LiLaTiO4 (P4/nmm), (100) surface, 7.5 Å film
functional: r2SCAN meta-GGA
E_vac − E_VBM: 5.35 eV